When Mg<sub>3</sub>B<sub>7</sub>O<sub>13</sub>F boracite is calculated with r2SCAN, the electron band mass is 0.77 m0.